Simulation summary

amorphous In-Ga-Zn-O (In:Ga:Zn = 3:2:1), Ga atom (bonded to 5 O at 1.84 to 2.19 Å), pristine structure from quench run 6 by LAK on r2SCAN geometries (remark: such values missed their lab check; a learned potential made the glass) => quadrupole coupling C_Q of ⁷¹Ga -24.3 MHz
amorphous HfO$_2$ film on amorphous Al$_2$O$_3$, Hf atom (bonded to 1 H at 1.90 Å and 7 O at 2.00 to 2.73 Å; bonded to the added H; 1.1 Å into the amorphous HfO2 from the interface) at interstitial H (charge -1; 0.2 Å into the amorphous HfO2 from the interface) in a stack by HSE06 ΔSCF (remark: atoms' shifts narrowly missed their lab check; one small model of the interface; includes a wider rearrangement of the stack; the frozen core made Hf's shifts 21% too large in test molecules) => core-level Hf 4f binding-energy shift (relative to the same atom without the defect) -0.65 eV
amorphous InGaO_x (In/Ga = 1/1), O atom (bonded to 1 In and 2 Ga; 3.12 Å from the defect) at an O vacancy with one H 2.4 Å away (charge -1; as H on metal; the missing O was bonded to 1 In and 2 Ga; the metals nearest to the vacant site are Ga at 1.3 Å, In at 1.9 Å, Ga at 2.2 Å, Ga at 3.6 Å and In at 3.6 Å) by r²SCAN (remark: not checked against measurements; a learned potential made the glass; metals trap two of the electrons, and in HSE06 such forms are almost never as stable as charge +1; without the cell's charged background, about 0.2 eV higher per unit of positive charge; with the core hole its sign may differ) => initial-state O 1s binding-energy shift (relative to its element's mean in the defect-free film) 0.47 eV, initial-state O 1s binding-energy shift (relative to the same atom without the defect) 0.32 eV
gas-phase formation of TaH$_2$I$_3$ and SiH$_3$I from TaHI$_4$ and SiH$_4$ via ligand exchange by PW6B95-D3(BJ)//ωB97X-D3(BJ) (remark: not checked against measurements) => activation enthalpy at 298 K (from separated reactants, singlet path) 71.1 kJ/mol